compound  symmetry  system  method  remark  result
Zn2SiO4  I-42d  +1.5% biaxial strain in the (001) plane  rigid-ion Morse (force field)  -  strain energy Es 1.676 meV atom⁻¹; ⟨σ∥⟩ (tension positive) 1.645 GPa
Ga2AlBN4  Pm  -  MACE-MPA-0 (machine-learned potential)  -  lowest zone-centre optic mode frequency (negative when imaginary) -247.5 cm^-1
Ga₈PAs₇  Cm, #8  -  DFT (PBE)  -  direction-averaged hole mass mh (harmonic mean) 0.055 m_0
In₅GaN₆  P3m1, #156  +0.5% [0001] uniaxial strain  DFT (PBE)  -  cell volume per atom 15.4 Å^3/atom
MgCdSn₂O₆  R3, #146  -  MACE-MPA-0 (machine-learned potential)  -  cell volume per atom 12.5 Å^3/atom
MgSnN₂ (magnesium tin nitride)  Ima2, #46  -  PET-OMat-S (machine-learned potential)  -  formation enthalpy -0.02 eV atom⁻¹
Pt₃Zn₃AlGe  Amm2, #38  -  DFT (PBE)  -  cell volume per atom 15.2 Å^3/atom
Bi₂Te₃ (dibismuth tritelluride)  -  nanosheet, uniaxial Δa/a0 = +3%, with a the shortest lattice vector  DFT (PBEsol)  -  effective mass of electrons 0.09 m_0
W₂SSe₃  C2/m, #12  -  GFN1-xTB (tight binding)  doubtful  effective mass of electrons 0.61 m_0
TaNb₃As₂P₂  Cm, #8  -  PET-OMat-S (machine-learned potential)  -  VRH shear modulus G 98.34 GPa; modulus of elasticity (Hill average) 248.8 GPa; isotropic Poisson ratio (VRH) 0.265; longitudinal wave velocity of the polycrystalline aggregate 6.117 km s⁻¹; isotropic aggregate VS 3.459 km s⁻¹; θD from the mean sound velocity 445.8 K
RhAg₃Sn₄  P2/m, #10  -  PET-OMAD-S (machine-learned potential)  -  lowest zone-centre optic mode frequency (negative when imaginary) 36.83 cm^-1
Mo₂ReS₃Se₃  -  nanosheet, isotropic in-plane strain of +0.75%  r2SCAN meta-GGA  -  average nearest-neighbor distance ⟨dNN⟩ 2.435 Å; thickness t measured between outermost atomic centres 3.316 Å; shortest Se–X distance (X in the first shell) 2.522 Å; longest Se–neighbour distance in the first coordination sphere 2.548 Å
PdNiGe₂  P2₁/c, #14  +3% (001) biaxial strain  SevenNet-0 (machine-learned potential)  -  strain energy Es 6.847 meV atom⁻¹; ⟨σ∥⟩ (tension positive) 2.492 GPa
Ti₃TaNb₄Ru₈  P4mm, #99  -  r2SCAN meta-GGA  -  cell volume per atom 15.3 Å^3/atom
Sc2MnFeSi2  P-4m2  -  DFT (PBEsol)  -  density of electronic states g(E) within roughly 0.2 eV on either side of the Fermi level 0.916 states/eV per atom; spin polarisation in the vicinity of the Fermi level -33.33 %; largest single-site spin moment (m_max) 2.005 μB
ReSTe  -  nanosheet  revPBE+SOC  doubtful  workfunction 4.61 eV